Calculated properties

crystal	symmetry	case	method	remark	result
Mn0.25Ru0.75Si	P213, #198	substitutionally disordered alloy	r2SCAN	-	ΔH_f -0.58 eV atom⁻¹
MgSnF4(1-10) surface	P-1, #2	outermost layer half a layer of Sn2F2, subsurface F	r2SCAN	-	outward relaxation of surface Sn atoms relative to the slab center -0.02 angstrom; outward relaxation of surface F atoms relative to the slab center 0.00 angstrom
zinc blende ZnS	-	Ca_i migration, +2 charge state	r2SCAN	this method missed its lab check	E_m (3D) 0.80 eV
PoO2	Fm-3m	Ta on Po's site	r2SCAN with HSE06 band edges	-	donor ionization energy (0/+) 0.00 eV
delta-AuSn(0001) surface	P63/mmc, #194	outermost layer Sn, subsurface Au and, on the other side, outermost layer Au, subsurface Sn	r2SCAN	-	mean E_surf 0.92 J m⁻²; mean tensile surface stress averaged over in-plane directions 1.4 N/m
zinc-blende CdTe	F-43m	Na on Cd's site next to P on Te's site	r2SCAN	-	E(d = 5.44 Å) − E(nearest pair) for q = -2 (lowest found) -0.41 eV
yttrium oxyfluoride	P21/c, #14	interstitial F (F_i)	r2SCAN with HSE06 band edges	further charges may be stable	acceptor ionization energy (-/0) 1.35 eV; (-/0) charge transition level below the CBM 5.31 eV
Nb3B3C	Cmcm, #63	-	r2SCAN	-	ΔH_f -0.78 eV atom⁻¹
zircon-type yttrium chromate(V)	-	-	r2SCAN	-	ΔH_f -2.83 eV atom⁻¹
YAl3N4	Cm, #8	N on the Al site (NAl), Wyckoff position 2a at (0.75, 0, 0.41), chemical potentials most favourable to the defect	r2SCAN with HSE06 band edges	further charges may be stable	formation energy with the Fermi level at midgap 5.55 eV
hexagonal MnPtGa	-	W as a dilute alloying solute	r2SCAN	it replaces Mn	solution enthalpy at the solid solubility limit 1.32 eV; solute-induced volume change -0.1 Å³ per solute atom
NiPd5	P4/mmm	(100) surface, ending in NiPd2 over 3 Pd and, on the other side, ending in 3 Pd over NiPd2	r2SCAN	-	mean E_surf 1.84 J m⁻²; mean tensile surface stress averaged over in-plane directions 1.1 N/m